Calculated properties

## MgRhSb in F-43m, (110) facet, 8.7 Å film
HSE06 hybrid DFT results
E_vac − E_F: 4.16 eV

## Zr2O in P42/mnm, (001) facet, 8.1 Å film
HSE06 hybrid DFT results
E_vac − E_F: 3.27 eV

## YScSb in P4/nmm, (100) facet, 4.3 Å film
HSE06 hybrid DFT results
E_vac − E_F: 3.41 eV

## AgCuAl3 in I4mm, (110) facet, 4.0 Å film
mBEEF results
E_vac − E_F: 4.47 eV

## Pd7In, thin (100)-oriented layer, about 8 Å thick, with Cd for the outermost In
r2SCAN meta-GGA results
E_vac − E_F: 4.93 eV

## Pd2Bi in P-62m, (10-10) surface, 6.7 Å film
HSEsol results
remark: doubtful: the k-mesh, or the interpolation on it, may be too coarse
E_vac − E_F: 4.45 eV

## Zr2NbIn in P4/mmm, (110) facet, 9.9 Å film
rMS-RPBEl results
E_vac − E_F: 4.14 eV

## Hf2GaN in R-3m, (11-20) facet, 9.5 Å film
GGA-PBEsol results
E_vac − E_F: 3.45 eV